| Formula | System | Theory | Remark | Result |
|---|---|---|---|---|
| gas-phase ion-pair formation e⁻ + PCl2(hmds) → PCl(hmds)⁺ + Cl⁻ + e⁻ | hmds: bis(trimethylsilyl)amido | ωB97M-V//ωB97X-D3(BJ) | not checked against measurements | thermodynamic threshold energy at 0 K 6.17 eV |
| volume diffusion of tungsten in rhodium | - | RPBE | the same calculation in r2SCAN missed its lab check | energy difference between substitutional W and the most stable state of W there 0.00 eV; ΔE(W_Rh–V_Rh) vs. the lowest-energy W configuration there 1.62 eV |
| amorphous Ga-Zn-O with Ga:Zn = 1:5 | O atom (neighbours Zn at 1.89 Å (which has 2 O), Zn at 2.00 Å (4 O), Zn at 2.02 Å (4 O), Zn at 2.04 Å (4 O); 3.28 Å from the defect) at an O vacancy holding one H (charge 0; as H on metal; the missing O was bonded to 4 Zn; nearest metals Zn at 1.9 Å, Zn at 2.0 Å, Zn at 2.1 Å, Zn at 2.4 Å and Zn at 3.6 Å) | HSE06 on r2SCAN geometries | not checked against measurements; a learned potential made the glass; this form is never the stable one in HSE06 | one-third of the trace of the ¹⁷O hyperfine tensor -39.5 MHz; principal value of A(¹⁷O) with the smallest magnitude -30.6 MHz; intermediate-magnitude principal value of the ¹⁷O hyperfine tensor -30.8 MHz; ¹⁷O hyperfine coupling Azz (largest-magnitude principal value) -57.1 MHz |
| rutile (TiO2) | Mo_Ti center, charge +1, spin 1/2, about Cs symmetry, nucleus: Ti with 6 O at 1.94 to 2.01 Å, 3.6 Å from the atom with the most spin, mean of 2 alike | r2SCAN on HSE06 geometries | its structure isn't quite that of the measured centre | Voronoi spin population of the atom 0.017 electrons |
| a Ga vacancy with added H near the interface of Al2O3 on GaN(0001) | 0.8 Å into the GaN from interface 1, the Ga face, (0001), of GaN against Al2O3 | DFT-HSE06 | one site in one model; a metastable level; a broken-symmetry spin state; this method missed its lab check | thermodynamic charge transition level ε(0/-1) referenced to the GaN valence band maximum 1.09 eV |
| bare WC(0001), ending in W | ordered monolayer of the thiol C8H18S (R-SH → RS* + ½ H2, R = octyl) | optB88-vdW on rev-vdW-DF2 geometries | this kind of calculation missed its lab check | surface density that minimises the energy per adsorbed molecule (3.9, 4.55 and 5.47 compared) 3.90 molecules/nm² |
| amorphous mixed oxide of indium, gallium and zinc in the atomic proportions 3:1:1 | In atom (bonded to 5 O; 2.61 Å from the defect) at an O vacancy holding two H (charge +2; as one H on metal and a hydroxyl; the missing O was bonded to 3 In and 1 Zn; nearest metals In at 2.1 Å, In at 2.2 Å, Zn at 2.7 Å, In at 2.7 Å and Zn at 2.9 Å) | HSE06 on r2SCAN geometries | such values missed their lab check, which had only other elements; a learned potential made the glass | ¹¹⁵In quadrupole coupling C_Q (eQV_zz/h) -272 MHz |
| aqueous [Sn(H2PO4)2(H2O)] complex | distorted trigonal pyramidal, singlet, ligand bound by 2 phosphoryl O, protonated at phosphoryl O ×4; ligand, in any protonation state: phosphate | B3LYP-D4/C-PCM with no outer waters | - | O-H bond distance (most positive H) 0.974 angstrom; zero-point energy 269.3 kJ/mol; ligancy of Sn 3 |